Calculated properties

| compound | symmetry | case | functional | remark | result |
|---|---|---|---|---|---|
| 2H-WSe<sub>2</sub> | - | Cl<sub>Se</sub>–Cl<sub>Se</sub> complex, 2H polytype, at the measured lattice, charge 0, D3h symmetry, atom: one of the defect's two Cl, with 3 W as neighbours | RPBE | the structure may be metastable in r2SCAN | highest single-atom vibrational wavenumber with all other atoms frozen 231 cm-1 |
| hafnon (HfSiO<sub>4</sub>) | - | V<sub>Hf</sub>–Si<sub>Hf</sub> complex, charge -4, C2 symmetry, atom: the defect's Si, with 4 O as neighbours | r2SCAN | - | highest single-atom vibrational wavenumber with all other atoms frozen 762 cm-1; middle principal Einstein frequency of the atom with the rest of the lattice held fixed 652 cm-1; lowest principal Einstein frequency of the atom with the rest of the lattice held fixed 555 cm-1 |
| zincblende GaAs | F-43m | S<sub>As</sub>–Mg<sub>Ga</sub> complex, charge 0, C3v symmetry, atom: the defect's S, with 3 Ga and 1 Mg as neighbours | r2SCAN | - | highest single-atom vibrational wavenumber with all other atoms frozen 255 cm-1; middle principal Einstein frequency of the atom with the rest of the lattice held fixed 245 cm-1; lowest principal Einstein frequency of the atom with the rest of the lattice held fixed 245 cm-1 |
| wurtzite AlN | - | H<sub>i</sub>–Hf<sub>Al</sub> complex, charge -1, C1 symmetry, atom: the defect's H, with 2 Al and 1 Hf as neighbours | r2SCAN | - | highest single-atom vibrational wavenumber with all other atoms frozen 1836 cm-1; middle principal Einstein frequency of the atom with the rest of the lattice held fixed 1481 cm-1; lowest principal Einstein frequency of the atom with the rest of the lattice held fixed 1257 cm-1 |
| zincblende CdTe | - | P<sub>Te</sub>, charge -1, Td symmetry, atom: the defect's P, with 4 Cd as neighbours | r2SCAN | - | highest single-atom vibrational wavenumber with all other atoms frozen 287 cm-1; middle principal Einstein frequency of the atom with the rest of the lattice held fixed 287 cm-1; lowest principal Einstein frequency of the atom with the rest of the lattice held fixed 286 cm-1 |
| CuAu-type GaInAs<sub>2</sub> | - | H<sub>i</sub>–V<sub>As</sub> complex, In and Ga in alternate (001) planes (the real alloy is mostly random), charge +2, C2v symmetry, atom: the defect's H, with 2 In as neighbours | r2SCAN | the structure may be metastable in r2SCAN | highest single-atom vibrational wavenumber with all other atoms frozen 945 cm-1; middle principal Einstein frequency of the atom with the rest of the lattice held fixed 679 cm-1; lowest principal Einstein frequency of the atom with the rest of the lattice held fixed 555 cm-1 |
| cubic Sc2O3 | Ia-3 | Al on Sc's site next to a vacancy of O, charge +2, C1 symmetry, atom: the defect's Al, with 5 O as neighbours | r2SCAN | the structure may be metastable in r2SCAN | highest single-atom vibrational wavenumber with all other atoms frozen 465 cm-1; middle principal Einstein frequency of the atom with the rest of the lattice held fixed 418 cm-1; lowest principal Einstein frequency of the atom with the rest of the lattice held fixed 385 cm-1 |
| 4H-SiC | P6<sub>3</sub>mc | Si<sub>C</sub>–Sc<sub>Si</sub> complex, 4H polytype, charge +4, Cs symmetry, atom: the defect's Si, with 4 C, 1 Sc and 3 Si as neighbours | RPBE at r2SCAN's lattice | further local modes may be missing | highest single-atom vibrational wavenumber with all other atoms frozen 567 cm-1 |
| sapphire (Al<sub>2</sub>O<sub>3</sub>) | - | N<sub>O</sub>–Ca<sub>Al</sub> complex, charge 0, C1 symmetry, atom: the defect's N, with 1 O, 3 Al and 1 Ca as neighbours | RPBE at r2SCAN's lattice | - | highest single-atom vibrational wavenumber with all other atoms frozen 762 cm-1 |
| bromellite (BeO) | - | B<sub>Be</sub>, charge -1, Cs symmetry, atom: the defect's B, with 3 O and 2 Be as neighbours | HSE06 at r2SCAN's lattice | - | highest single-atom vibrational wavenumber with all other atoms frozen 891 cm-1 |
| monoclinic HfO<sub>2</sub> | P2<sub>1</sub>/c | S<sub>O</sub>, charge -1, at a 3-fold site of O, C1 symmetry, atom: the defect's S, with 3 Hf and 5 O as neighbours | PBEsol at r2SCAN's lattice | - | highest single-atom vibrational wavenumber with all other atoms frozen 498 cm-1 |
| hexagonal GaN | - | Li<sub>Ga</sub>–In<sub>Ga</sub> complex, charge -2, Cs symmetry, atom: the defect's Li, with 4 N as neighbours | r2SCAN | - | highest single-atom vibrational wavenumber with all other atoms frozen 499 cm-1; middle principal Einstein frequency of the atom with the rest of the lattice held fixed 476 cm-1; lowest principal Einstein frequency of the atom with the rest of the lattice held fixed 472 cm-1 |
| A-type La<sub>2</sub>O<sub>3</sub> | - | O<sub>i</sub>–Si<sub>La</sub> complex, charge -1, at a 4-fold site of O, C1 but nearly Cs symmetry, atom: the defect's O, with 1 Si, 3 La and 7 O as neighbours | r2SCAN | the structure may be metastable in r2SCAN | highest single-atom vibrational wavenumber with all other atoms frozen 765 cm-1; middle principal Einstein frequency of the atom with the rest of the lattice held fixed 391 cm-1; lowest principal Einstein frequency of the atom with the rest of the lattice held fixed 354 cm-1 |
| diamond-cubic Ge | Fd-3m | C on Ge's site next to N on Ge's site, at the measured lattice, charge -1, C3v symmetry, atom: the defect's C, with 3 Ge as neighbours | r2SCAN | a nearby empty level may soften the modes too much; the cell may be too small | highest single-atom vibrational wavenumber with all other atoms frozen 644 cm-1; middle principal Einstein frequency of the atom with the rest of the lattice held fixed 643 cm-1; lowest principal Einstein frequency of the atom with the rest of the lattice held fixed 256 cm-1 |
| wurtzite ZnO | - | Si<sub>Zn</sub>–Ag<sub>Zn</sub> complex, charge +2, C1 symmetry, atom: the defect's Si, with 4 O as neighbours | r2SCAN | - | highest single-atom vibrational wavenumber with all other atoms frozen 649 cm-1; middle principal Einstein frequency of the atom with the rest of the lattice held fixed 607 cm-1; lowest principal Einstein frequency of the atom with the rest of the lattice held fixed 601 cm-1 |
| BN | F-43m | C on N's site next to O on N's site, charge +1, C1 but nearly Cs symmetry, atom: the defect's C, with 4 B as neighbours | RPBE at r2SCAN's lattice | - | Einstein frequency along the stiffest axis (all other atoms fixed, 96-site supercell, single k-point) 978 cm-1 |
| ZB InP | - | P<sub>In</sub>–Be<sub>In</sub> complex, charge 0, Cs symmetry, atom: the defect's P, with 4 P as neighbours | r2SCAN | further local modes may be missing | highest single-atom vibrational wavenumber with all other atoms frozen 295 cm-1; middle principal Einstein frequency of the atom with the rest of the lattice held fixed 285 cm-1; lowest principal Einstein frequency of the atom with the rest of the lattice held fixed 235 cm-1 |
| 2H-MoS2 | P63/mmc | C on S's site next to Cl on S's site, 2H polytype, at the measured lattice, charge 0, C3v symmetry, atom: the defect's C, with 3 Mo as neighbours | r2SCAN | - | highest single-atom vibrational wavenumber with all other atoms frozen 596 cm-1; middle principal Einstein frequency of the atom with the rest of the lattice held fixed 590 cm-1; lowest principal Einstein frequency of the atom with the rest of the lattice held fixed 568 cm-1 |
| cubic GaP | - | H<sub>i</sub>–N<sub>P</sub> complex, charge -1, C2v symmetry, atom: the defect's H, with 2 Ga as neighbours | r2SCAN | the cell may be too small | highest single-atom vibrational wavenumber with all other atoms frozen 1324 cm-1; middle principal Einstein frequency of the atom with the rest of the lattice held fixed 1159 cm-1; lowest principal Einstein frequency of the atom with the rest of the lattice held fixed 776 cm-1 |
| B3 AlAs | - | H<sub>i</sub>–O<sub>As</sub> complex, charge +2, Cs symmetry, atom: the defect's O, with 1 H and 2 Al as neighbours | r2SCAN | - | highest single-atom vibrational wavenumber with all other atoms frozen 888 cm-1; middle principal Einstein frequency of the atom with the rest of the lattice held fixed 469 cm-1; lowest principal Einstein frequency of the atom with the rest of the lattice held fixed 300 cm-1 |
| zincblende ZnS | - | H<sub>i</sub>–V<sub>S</sub> complex, charge -1, C2v symmetry, atom: the defect's H, with 2 Zn as neighbours | r2SCAN | the cell may be too small | highest single-atom vibrational wavenumber with all other atoms frozen 1508 cm-1; middle principal Einstein frequency of the atom with the rest of the lattice held fixed 660 cm-1; lowest principal Einstein frequency of the atom with the rest of the lattice held fixed 591 cm-1 |
| ZnTe | F-43m | Cl<sub>Te</sub>, charge +1, C3v symmetry, atom: the defect's Cl, with 3 Zn as neighbours | r2SCAN | - | highest single-atom vibrational wavenumber with all other atoms frozen 125 cm-1; middle principal Einstein frequency of the atom with the rest of the lattice held fixed 124 cm-1; lowest principal Einstein frequency of the atom with the rest of the lattice held fixed 107 cm-1; Einstein frequency along the stiffest axis (all other atoms fixed, 64-site supercell, single k-point) 132 cm-1 |
| zincblende BAs | - | H<sub>i</sub>–Si<sub>B</sub> complex, charge 0, C3v symmetry, atom: the defect's H, with 1 Si as neighbours | r2SCAN | - | highest single-atom vibrational wavenumber with all other atoms frozen 1891 cm-1; middle principal Einstein frequency of the atom with the rest of the lattice held fixed 1092 cm-1; lowest principal Einstein frequency of the atom with the rest of the lattice held fixed 1091 cm-1 |
| sinoite (Si<sub>2</sub>N<sub>2</sub>O) | - | V<sub>N</sub>–F<sub>O</sub> complex, charge -1, C1 symmetry, atom: the defect's F, with 1 Si as neighbours | r2SCAN | - | highest single-atom vibrational wavenumber with all other atoms frozen 559 cm-1; middle principal Einstein frequency of the atom with the rest of the lattice held fixed 295 cm-1; lowest principal Einstein frequency of the atom with the rest of the lattice held fixed 194 cm-1 |